Simulation summary

* H-elimination step cyclo[CH2CH2CH2CH2CH2CH2CH2CH]* → cyclo[CH2CH2CH2CH2CH2CH2CHCH]* + H* on an Rh(100) slab: RPBE//rev-vdW-DF2 barrier height from the adsorbed reactant to the transition state 0.11 eV
* the reaction Al(CH3)Cl* → Al(CH3)* + Cl* on Al-terminated D023-ZrAl3(110): RPBE//rev-vdW-DF2 barrier height from the adsorbed reactant to the transition state 0.11 eV
* reaction Ru(PhEt)(chd)* → Ru(cyclo[CH2CHCHCHCHCH])(PhEt)* + H* on Ru(10-15) precovered with 11.8 H per nm², 1.69 nm² cell, PhEt: ethylbenzene, chd: 1,3-cyclohexadiene: rev-vdW-DF2 (remark: this method missed its lab check on clean surfaces' barriers; an adsorbate's ring lies on the surface, and has nearly left its metal; the barrier may be too low, as DFT didn't follow the whole path) barrier height from the adsorbed reactant to the transition state 0.36 eV
* reaction tmeda* → CH3N(CH2)CH2CH2N(CH3)CH3* + H* on Al-terminated Ni2Al3(10-11), tmeda: tetramethylethylenediamine: RPBE//rev-vdW-DF2 barrier height from the adsorbed reactant to the transition state 1.40 eV, TS energy vs. gas-phase reactant 1.21 eV
* the reaction CHNH* → CH* + NH* on Al-terminated NiAl(100): optB88-vdW//rev-vdW-DF2 (remark: the same calculation in rev-vdW-DF2 missed its lab check) barrier height from the adsorbed reactant to the transition state 1.05 eV
* the reaction CH3CHCHC* → CH2CHCHC* + H* on Mo/Si-terminated tetragonal MoSi2(110): r²SCAN+rVV10//rev-vdW-DF2 (remark: the same calculation in rev-vdW-DF2 missed its lab check) barrier height from the adsorbed reactant to the transition state 1.14 eV
* dissociation of adsorbed CH3CH2I into adsorbed C2H5 and I on CH2CHCHCH2-precovered Mo(110) (1.8 CH2CHCHCH2 per nm²), A = 1.12 nm²: RPBE//rev-vdW-DF2 (remark: the layer has a lower arrangement that the search missed; the saddle is mainly another motion than the bond's breaking; further bonds break past the saddle) barrier height from the adsorbed reactant to the transition state 0.23 eV, reverse activation energy relative to the separately adsorbed products 1.86 eV, transition-state destabilisation relative to the clean surface, both energies referenced to the gas (positive = less stable) 0.16 eV
* SiH3SiH2SiH2* → SiH2SiH2* + SiH3* on the Sc/Si-terminated ScSi(010) surface (lattice parameters c < a < b): RPBE//rev-vdW-DF2 (remark: an adsorbate has partly split) barrier height from the adsorbed reactant to the transition state 0.39 eV
* the reaction SiH3Cl* → SiH2Cl* + H* on Si-terminated tetragonal WSi2(112) precovered with 14.5 Si per nm², 1.24 nm² cell: optB88-vdW//rev-vdW-DF2 (remark: the same calculation in rev-vdW-DF2 missed its lab check on clean surfaces' barriers; the surface itself rearranges; the layer rearranges into a lower form than its reference; an adsorbed state may be short-lived; the search may have missed a lower arrangement of the layer) barrier height from the adsorbed reactant to the transition state 0.33 eV
* HCOOH* dissociating to HCO* + OH* on Ir(111) carrying 1.9 preadsorbed (Cp) per square nanometre, A = 1.61 nm²: optB88-vdW//rev-vdW-DF2 (remark: the same calculation in rev-vdW-DF2 missed its lab check on clean surfaces' barriers; the layer has a lower arrangement that the search missed) barrier height from the adsorbed reactant to the transition state 0.27 eV, reverse activation energy relative to the separately adsorbed products 0.31 eV
* the reaction CCCC(CF)O* → CCCC(C)O* + F* on Al/Cu-terminated η2-CuAl(001) (axes b < c < a): r²SCAN+rVV10//rev-vdW-DF2 (remark: the same calculation in rev-vdW-DF2 missed its lab check; the surface itself rearranges) barrier height from the adsorbed reactant to the transition state 0.13 eV
* the reaction HBr* → Br* + H* on Al/Sc-terminated Al3Sc(111) precovered with 8.6 Br per nm², 1.16 nm² cell: optB88-vdW//rev-vdW-DF2 (remark: the same calculation in rev-vdW-DF2 missed its lab check on clean surfaces' barriers; the barrier may be too low, as DFT didn't follow the whole path) barrier height from the adsorbed reactant to the transition state 0.73 eV, reverse activation energy relative to the separately adsorbed products 1.23 eV, TS energy vs. gas-phase reactant 0.47 eV